DFT results

When SiHCl₃ adsorbed on the bare (111) facet of Rh (molecular adsorbate, areal density 1.01 nm⁻²) is calculated with rev-vdW-DF2 (remark: the same calculation in r2SCAN+rVV10 missed its lab check; at best metastable, as a reacted form is lower in r2SCAN+rVV10), the Ead (negative values indicate attraction to the surface) is -0.54 eV.
When atomic F adsorbed on Si(100)-(2×1), with one F on each dimer atom (areal density of adsorbates: 0.85 nm⁻²) is calculated with r²SCAN+rVV10 (remark: not checked against measurements; a bond of the surface opens), the Ead (negative values indicate attraction to the surface) is -4.07 eV and the E_ads (vs. ½ F₂) is -3.21 eV.
We ran rev-vdW-DF2 on cyclo-CH₂CH₂CH₂CH₂CH₂_ads at the Mo(110) surface (remark: this method missed its lab check) and found that its adsorption energy, with more negative values meaning stronger binding is -0.56 eV and its energy of formation from CH₄(g) and H₂(g) is 2.89 eV.
We ran r²SCAN+rVV10 on Pt(MeCp)Me3 adsorbed on fluorinated monoclinic HfO2(-111), with 18.3 F per nm² (molecular adsorbate, areal density 0.76 nm⁻²) (remark: not checked against measurements; the surface is metastable, as it has a lower form; a bond of the surface opens) and found that its Ead (negative values indicate attraction to the surface) is -0.77 eV.
When HfF4 adsorbed on α-cristobalite SiO2(101) with 2.4 OSiMe3 and 2.4 OH per nm² (coverage 0.61 per nm², intact) is calculated with HSE06-D3//r²SCAN+rVV10 (remark: not checked against measurements; distant slab atoms move, so it may depend on the cell's size; one of several forms of this termination), the Ead (negative values indicate attraction to the surface) is -1.16 eV.
When Cu(hfac)2 adsorbed on Al-terminated θ-CuAl2(001) precovered with 3.8 C2H5 per nm² (1.83 nm² cell, hfac: hexafluoroacetylacetonate) is calculated with optB88-vdW//rev-vdW-DF2 (remark: the same calculation in rev-vdW-DF2 missed its lab check on clean surfaces; the surface itself rearranges), the adsorption energy, with more negative values meaning stronger binding is -4.95 eV.
We ran vdW-DF2 on WCl₅ on p(2×2)-O/Ru(0001), 0.25 ML O in hcp hollows (molecular adsorbate, areal density 0.99 nm⁻²) (remark: not checked against measurements) and found that its Ead (negative values indicate attraction to the surface) is -2.21 eV.
When clean alpha-phase Al₂O₃(0001) substrate after ZrCl₄ adsorption (molecular adsorbate, areal density 0.73 nm⁻²) is calculated with RPBE-D3//r²SCAN+rVV10 (remark: not checked against measurements), the Ead (negative values indicate attraction to the surface) is -3.77 eV.
When CH3 adsorbed on bare Ge(100), with buckled dimers (p(2×2)) (coverage 0.78 per nm², intact) is calculated with rev-vdW-DF2//r²SCAN+rVV10 (remark: the same calculation in r2SCAN+rVV10 missed its lab check), the Ead (negative values indicate attraction to the surface) is -2.28 eV.
When SiCl₃N(CH₃)₂ surface species on a Mo₃Si(110) slab with silicon termination is calculated with r²SCAN+rVV10//rev-vdW-DF2 (remark: the same calculation in rev-vdW-DF2 missed its lab check; an adsorbed state has a lower form, perhaps behind a barrier), the adsorption energy, with more negative values meaning stronger binding is -0.87 eV and the formation energy relative to CH₄(g), NH₃(g), SiH₄(g), HCl(g) and H₂(g) is -1.87 eV.
When adsorbed SiCl₄ on the Mo–Si-terminated t-MoSi₂(110) surface (t = tetragonal) is calculated with optB88-vdW//rev-vdW-DF2 (remark: the same calculation in rev-vdW-DF2 missed its lab check), the adsorption energy, with more negative values meaning stronger binding is -1.85 eV and the energy of formation from HCl(g), SiH₄(g) and H₂(g) is -5.11 eV.
When COS on the bare NiAl(110) surface (molecular adsorbate, areal density 1.08 nm⁻²) is calculated with r²SCAN+rVV10 (remark: this method missed its lab check; at best metastable, as a reacted form is lower in r2SCAN+rVV10), the Ead (negative values indicate attraction to the surface) is -1.20 eV.
When EtNH2 adsorbed on bare W(110) (molecular adsorbate, areal density 0.88 nm⁻²) is calculated with r²SCAN+rVV10 (remark: this method missed its lab check), the Ead (negative values indicate attraction to the surface) is -1.59 eV.
We ran RPA@PBEsol//r²SCAN+rVV10 on atomic H adsorbed on bare cubic TaN(100), distorted (areal density of adsorbates: 0.65 nm⁻²) (remark: not checked against measurements; distant slab atoms move, so it may depend on the cell's size; the thin slab distorts; the surface is metastable, as it has a lower form) and found that its Ead (negative values indicate attraction to the surface) is -2.75 eV.
When AlEt3 adsorbed on bare CoSi2(111), ending in a Si-Co-Si trilayer (molecular adsorbate, areal density 0.91 nm⁻²) is calculated with r²SCAN+rVV10 (remark: not checked against measurements; counts from the monomer, though the vapour can be largely dimers; at best metastable, as a reacted form is lower in r2SCAN+rVV10), the Ead (negative values indicate attraction to the surface) is -1.02 eV.
We ran vdW-DF2 on Hf(NEt2)4 adsorbed on bare TiN(100) (molecular adsorbate, areal density 0.56 nm⁻²) (remark: the same calculation in r2SCAN+rVV10 missed its lab check) and found that its Ead (negative values indicate attraction to the surface) is -0.92 eV.
We ran RPBE-D3//r²SCAN+rVV10 on XeF2 adsorbed on a free monolayer of MoS2 (coverage 0.72 per nm², intact) (remark: not checked against measurements) and found that its Ead (negative values indicate attraction to the surface) is -0.25 eV.
When iPrOH adsorbed on bare MgO(100) (molecular adsorbate, areal density 0.71 nm⁻²) is calculated with RPBE-D3//r²SCAN+rVV10, the Ead (negative values indicate attraction to the surface) is -0.78 eV.
We ran r²SCAN+rVV10 on the HfCl₄/monoclinic ZrO₂(-111) adsorption system, bare surface (molecular adsorbate, areal density 0.75 nm⁻²) (remark: not checked against measurements; partly dissociated, with a bond stretched by over 18%) and found that its Ead (negative values indicate attraction to the surface) is -3.42 eV.
We ran RPBE//rev-vdW-DF2 on SiF₂ on a C54 TiSi₂(131) surface terminated by both Si and Ti atoms (indexed with a < b < c) (remark: the same calculation in rev-vdW-DF2 missed its lab check) and found that its adsorption energy, with more negative values meaning stronger binding is -1.97 eV and its energy of formation from HF(g), SiH₄(g) and H₂(g) is -2.86 eV.